A substitutional Si impurity at the Al site in La<sub>3</sub>BeAlS<sub>7</sub> (P6<sub>3</sub>) was studied in HSE06 (remark: further charges may be stable), where its transition level above valence band (+1/-1) equals 1.78 eV and its transition level below conduction band (+1/-1) equals 1.23 eV.
A F vacancy in Na<sub>4</sub>AgF<sub>5</sub> (Immm) (4j, frac. coords. 0.5 0 0.11) was studied in HSE06 (remark: further charges may be stable), where its transition level above valence band (+1/0) equals 2.31 eV, its transition level below conduction band (+1/0) equals 1.37 eV, its transition level above valence band (0/-1) equals 2.81 eV and its transition level below conduction band (0/-1) equals 0.87 eV.
A S interstitial in Cd<sub>3</sub>BeS<sub>4</sub> (I-42m) was studied in HSE06, where its transition level above valence band (+2/+1) equals 0.31 eV, its transition level below conduction band (+2/+1) equals 2.40 eV, its transition level above valence band (+1/0) equals 0.61 eV and its transition level below conduction band (+1/0) equals 2.10 eV.
A N interstitial in beta-Si<sub>3</sub>N<sub>4</sub> was studied in HSE06, where its transition level above valence band (+2/+1) equals 0.24 eV, its transition level below conduction band (+2/+1) equals 5.53 eV, its transition level above valence band (+1/0) equals 1.17 eV, its transition level below conduction band (+1/0) equals 4.59 eV, its transition level above valence band (0/-1) equals 2.19 eV and its transition level below conduction band (0/-1) equals 3.58 eV.
Within DD-RSH-CAM, a substitutional Br impurity at the Se site in Sr<sub>2</sub>Si<sub>2</sub>Se<sub>5</sub> (P2<sub>1</sub>/c) (4e site (0.33, 0.51, 0.29)) (remark: further charges may be stable) is found to have a transition level above valence band (+1/-1) of 2.79 eV and a transition level below conduction band (+1/-1) of 0.47 eV.
An O interstitial in tri-α-PbO2-type ZnTa<sub>2</sub>O<sub>6</sub> was studied in r²SCAN with HSE06 band edges (remark: further charges may be stable), where its transition level above valence band (+3/+2) equals 0.89 eV, its transition level below conduction band (+3/+2) equals 3.76 eV, its transition level above valence band (+2/+1) equals 1.05 eV, its transition level below conduction band (+2/+1) equals 3.60 eV, its transition level above valence band (+1/0) equals 1.40 eV and its transition level below conduction band (+1/0) equals 3.25 eV.
A complex of a substitutional La impurity at the Hf site and a substitutional S impurity at the O site in monoclinic HfO<sub>2</sub> (P2<sub>1</sub>/c) was studied in r2SCAN (remark: the host may rearrange around La_Hf–S_O(+3); a level of La_Hf–S_O may be missing), where its transition level above valence band (+3/+1) equals 0.92 eV.
A Hf interstitial in HfZrO<sub>4</sub> (P-1) was studied in HSE06 (remark: further charges may be stable), where its transition level above valence band (+4/+3) equals 3.07 eV, its transition level below conduction band (+4/+3) equals 2.36 eV, its transition level above valence band (+3/+2) equals 3.70 eV, its transition level below conduction band (+3/+2) equals 1.73 eV, its transition level above valence band (+2/+1) equals 4.04 eV and its transition level below conduction band (+2/+1) equals 1.39 eV.
Within DD-RSH-CAM, a Sr vacancy in SrTiSiO<sub>5</sub> (C2/c) (remark: further charges may be stable) is found to have a transition level above valence band (+4/+2) of 1.75 eV, a transition level below conduction band (+4/+2) of 4.40 eV, a transition level above valence band (+2/-1) of 2.10 eV, a transition level below conduction band (+2/-1) of 4.05 eV, a transition level above valence band (-1/-2) of 2.31 eV and a transition level below conduction band (-1/-2) of 3.84 eV.
F on S's site in FePS (P21/c) was studied in r²SCAN with HSE06 band edges, where its transition level above valence band (+1/0) equals 0.55 eV and its transition level below conduction band (+1/0) equals 0.65 eV.
An Er vacancy in NaErS<sub>2</sub> (R-3m) was studied in HSE06 (remark: further charges may be stable; 4f levels left out), where its transition level above valence band (+3/+1) equals 0.43 eV, its transition level below conduction band (+3/+1) equals 2.82 eV, its transition level above valence band (+1/-1) equals 1.20 eV, its transition level below conduction band (+1/-1) equals 2.06 eV, its transition level above valence band (-1/-3) equals 1.40 eV and its transition level below conduction band (-1/-3) equals 1.85 eV.
A substitutional C impurity at the O site in tetragonal BaO<sub>2</sub> was studied in DD-RSH-CAM (remark: further charges may be stable), where its transition level above valence band (+1/0) equals 2.37 eV, its transition level below conduction band (+1/0) equals 3.28 eV, its transition level above valence band (0/-1) equals 5.26 eV and its transition level below conduction band (0/-1) equals 0.39 eV.